{"compound": "HfSiO4", "space_group": "I41/amd", "system": "-0.5% uniaxial strain along [001]", "method": "AM05", "directional harmonic mean hole mass ⟨1/mh*⟩⁻¹ [m₀]": 2.219, "strain energy Es [meV atom⁻¹]": 0.370, "σ (uniaxial, tension positive) [GPa]": -2.019}
{"compound": "CsMg2Be2As3", "space_group": "Pmmm", "method": "DFT (r2SCAN)", "directional harmonic mean hole mass ⟨1/mh*⟩⁻¹ [m₀]": 0.420}
{"compound": "MgHCl", "space_group": "P63/mmc", "system": "(11-20) in-plane biaxial strain of +1.5%", "method": "DFT (LDA)", "directional harmonic mean hole mass ⟨1/mh*⟩⁻¹ [m₀]": 0.733}
{"compound": "CF4 phase II", "method": "PBEsol+D3(BJ)", "remark": "doubtful", "directional harmonic mean hole mass ⟨1/mh*⟩⁻¹ [m₀]": 7.916}
{"compound": "hexagonal CdS", "system": "+0.5% uniaxial strain parallel to [1-100]", "method": "mBEEF", "directional harmonic mean hole mass ⟨1/mh*⟩⁻¹ [m₀]": 0.435, "strain energy Es [meV atom⁻¹]": 0.050, "σ (uniaxial, tension positive) [GPa]": 0.258, "measured": "unstrained CdS (P63mc): hole mass 0.8 m_e (300 K)"}
{"compound": "BaBiSbO6", "space_group": "P312", "system": "with the lattice vectors of BaBiAsO6", "method": "DFT (r2SCAN)", "directional harmonic mean hole mass ⟨1/mh*⟩⁻¹ [m₀]": 2.719, "G_VRH [GPa]": 37.17, "Young's modulus (Voigt–Reuss–Hill average) [GPa]": 101.2, "elastic stiffness c11 [GPa]": 219.3, "elastic stiffness c12 [GPa]": 138.5}
{"compound": "C5H10N2O7P2", "space_group": "P-1", "method": "rVV10", "remark": "doubtful", "directional harmonic mean hole mass ⟨1/mh*⟩⁻¹ [m₀]": 3.770}
{"compound": "BaSrNb4O12", "space_group": "P2/m", "method": "DFT (r2SCAN)", "remark": "doubtful", "directional harmonic mean hole mass ⟨1/mh*⟩⁻¹ [m₀]": 1.787}
{"compound": "InSnCrCl6", "space_group": "P3", "system": "sheared by +3% between the [1-100] and [11-20] axes", "method": "r2SCAN+rVV10", "directional harmonic mean hole mass ⟨1/mh*⟩⁻¹ [m₀]": 1.941, "largest local magnetic moment (spin contribution) [Bohr magnetons]": 2.768, "strain energy Es [meV atom⁻¹]": 1.059, "shear stress component [GPa]": 0.463}
{"compound": "BaSrYTaO6", "space_group": "I-4", "method": "hybrid DFT (HSE06)", "remark": "doubtful", "directional harmonic mean hole mass ⟨1/mh*⟩⁻¹ [m₀]": 2.872}
{"compound": "Al4B3P7", "space_group": "Imm2", "system": "with the lattice vectors of Al4B3As7", "method": "DFT-PBEsol", "directional harmonic mean hole mass ⟨1/mh*⟩⁻¹ [m₀]": 0.280, "G_VRH [GPa]": 60.04, "Young's modulus (Voigt–Reuss–Hill average) [GPa]": 135.5, "Hill-averaged Poisson ratio": 0.128, "speed of sound (longitudinal, polycrystalline) [km s⁻¹]": 7.860}
{"compound": "C4H10N2O2", "space_group": "Pnma", "method": "r2SCAN+D4", "directional harmonic mean hole mass ⟨1/mh*⟩⁻¹ [m₀]": 3.195}
{"compound": "SrPbW2Se8", "space_group": "I-4", "method": "r2SCAN+rVV10", "directional harmonic mean hole mass ⟨1/mh*⟩⁻¹ [m₀]": 1.026}
{"compound": "SnZnSSe", "space_group": "P63mc", "method": "DFT-PBEsol", "directional harmonic mean hole mass ⟨1/mh*⟩⁻¹ [m₀]": 0.502}
{"compound": "GaAl5P5As", "space_group": "P3m1", "method": "DFT (r2SCAN)", "directional harmonic mean hole mass ⟨1/mh*⟩⁻¹ [m₀]": 0.394}
{"compound": "In6PAs5", "space_group": "R3", "method": "DFT (r2SCAN)", "remark": "doubtful: the gap is so narrow that the bands may be inverted", "directional harmonic mean hole mass ⟨1/mh*⟩⁻¹ [m₀]": 0.065}
{"compound": "HgMg2Te3", "space_group": "Imm2", "method": "SG4", "directional harmonic mean hole mass ⟨1/mh*⟩⁻¹ [m₀]": 0.294, "G_VRH [GPa]": 11.71, "Young's modulus (Voigt–Reuss–Hill average) [GPa]": 31.84, "Hill-averaged Poisson ratio": 0.360, "speed of sound (longitudinal, polycrystalline) [km s⁻¹]": 3.206}
{"compound": "Fr2AsOF5", "space_group": "I4mm", "system": "under 1.5 GPa", "method": "DFT (r2SCAN)", "remark": "doubtful", "directional harmonic mean hole mass ⟨1/mh*⟩⁻¹ [m₀]": 2.312}
{"compound": "HgMg2SeTe2", "space_group": "C222", "method": "BLYP", "directional harmonic mean hole mass ⟨1/mh*⟩⁻¹ [m₀]": 0.433}
{"compound": "Na2CdBr4", "space_group": "Cmmm", "system": "-1.5% uniaxial strain parallel to [001]", "method": "DFT-PBEsol", "remark": "doubtful", "directional harmonic mean hole mass ⟨1/mh*⟩⁻¹ [m₀]": 1.579}
{"compound": "Sr3Sc2O5Te", "space_group": "P4/mmm", "method": "SCAN", "directional harmonic mean hole mass ⟨1/mh*⟩⁻¹ [m₀]": 0.651}
{"compound": "Ge2H2Cl4", "space_group": "P21/c", "method": "DFT (r2SCAN)", "remark": "doubtful", "directional harmonic mean hole mass ⟨1/mh*⟩⁻¹ [m₀]": 2.635}
{"compound": "K2Sb2TeSe3", "space_group": "P1", "system": "with the lattice vectors of Rb2Sb2TeSe3", "method": "DFT-PBEsol", "remark": "doubtful", "directional harmonic mean hole mass ⟨1/mh*⟩⁻¹ [m₀]": 1.484}
{"compound": "Mg3Si2GeP6", "space_group": "C2", "method": "DFT (r2SCAN)", "remark": "doubtful", "directional harmonic mean hole mass ⟨1/mh*⟩⁻¹ [m₀]": 0.780}